Co2AsO6 (space group C2/m) by r²SCAN -> largest atomic moment 0.87 μB, magnetisation 0.12 T, lead of parallel spins over the best other order 45 meV per magnetic atom
rhombohedral Ac₂CuFeO₆ (space group R3̄) by r2SCAN+U -> largest atomic moment 3.73 μB, magnetisation 0.28 T, lead of parallel spins over the best other order 132 meV per magnetic atom